DFT results

- Mo4SeS7 (Cm), +2.25% biaxial strain in the (001) plane: PBE+D3(BJ) hole eff. mass (directional harmonic avg.) 0.797 m0, elastic strain energy 6.800 meV atom⁻¹, average in-plane normal stress (+ tensile, − compressive) 2.784 GPa
- BaCaOSe (P4/mmm), at 4.5 GPa: PBE (remark: doubtful) hole eff. mass (directional harmonic avg.) 1.023 m0
- PbZrO3 (I4/mcm): LDA hole eff. mass (directional harmonic avg.) 0.803 m0
- rhombohedral BFO (R3c), ε_biax = -0.5% in the (0001) plane: PBE (remark: doubtful) hole eff. mass (directional harmonic avg.) 3.202 m0
- antifluorite potassium selenide (Fm-3m): TASK (remark: doubtful) hole eff. mass (directional harmonic avg.) 4.326 m0
- Ge3Si7 (Cm): LDA hole eff. mass (directional harmonic avg.) 0.167 m0
- Sn2PtS5Se (P3m1): r2SCAN+rVV10 hole eff. mass (directional harmonic avg.) 1.127 m0
- LaYSc2O6 (R32): PBEsol hole eff. mass (directional harmonic avg.) 0.794 m0
- PbSnBr2I2 (Pm): r2SCAN (remark: doubtful) hole eff. mass (directional harmonic avg.) 2.475 m0
- ZnSn3O4 (P4mm): rev-vdW-DF2 hole eff. mass (directional harmonic avg.) 0.931 m0
- fresnoite (Ba2TiSi2O8), ε_biax = +4.5% in the (001) plane: r2SCAN hole eff. mass (directional harmonic avg.) 2.671 m0, average in-plane normal stress (+ tensile, − compressive) 9.849 GPa
- Mo4Se3Te5 (Pm), ε_biax = -2% in the (001) plane: rev-vdW-DF2 (remark: doubtful) hole eff. mass (directional harmonic avg.) 0.820 m0, elastic strain energy 10.68 meV atom⁻¹